Computed values

[r²SCAN] tetragonal Zr6In2C (P4/mmm, no. 123): CIE L* = 77, CIELAB a* = 1, b* (CIELAB color) = -2, colour coordinate C* (CIELAB) = 2
[r²SCAN] tetragonal CaLaPd5Ge2 (P4/mmm, no. 123): CIE L* = 79, CIELAB a* = -1, b* (CIELAB color) = -2, colour coordinate C* (CIELAB) = 2
[r²SCAN+rVV10] rhombohedral AuSbTe2 (R-3m, no. 166): CIE L* = 93, CIELAB a* = 0.00, b* (CIELAB color) = 0.00, colour coordinate C* (CIELAB) = 1
[r²SCAN] monoclinic Ba3RhCu (P21/m, no. 11): CIE L* = 76, CIELAB a* = -3, b* (CIELAB color) = 2, colour coordinate C* (CIELAB) = 4
[r²SCAN] Sc2NiCu (P4/mmm): CIE L* = 68, CIELAB a* = -1, b* (CIELAB color) = 1, colour coordinate C* (CIELAB) = 1
[r²SCAN] hexagonal Ca2ZnSn3 (P63/mmc, no. 194): CIE L* = 81, CIELAB a* = 0.00, b* (CIELAB color) = 0.00, colour coordinate C* (CIELAB) = 1
[r²SCAN] Ca2Cu7Al3 (P2/m): CIE L* = 84, CIELAB a* = 2, b* (CIELAB color) = 20, colour coordinate C* (CIELAB) = 20
[r²SCAN] hexagonal Zr4AuAlN2 (P-6m2, no. 187): CIE L* = 77, CIELAB a* = 0.00, b* (CIELAB color) = 1, colour coordinate C* (CIELAB) = 1
[r²SCAN] hexagonal YbPtIn (P-62m, no. 189): CIE L* = 78, CIELAB a* = 2, b* (CIELAB color) = 7, colour coordinate C* (CIELAB) = 8
[r²SCAN] hexagonal SrIr3Ge2 (P6/mmm, no. 191): CIE L* = 83, CIELAB a* = -7, b* (CIELAB color) = 13, colour coordinate C* (CIELAB) = 14
[r²SCAN] orthorhombic HfRhSi2 (Pnma, no. 62): CIE L* = 77, CIELAB a* = -1, b* (CIELAB color) = -2, colour coordinate C* (CIELAB) = 2
[r²SCAN] Mg3AgZn8 (R3m): CIE L* = 90, CIELAB a* = -1, b* (CIELAB color) = -1, colour coordinate C* (CIELAB) = 1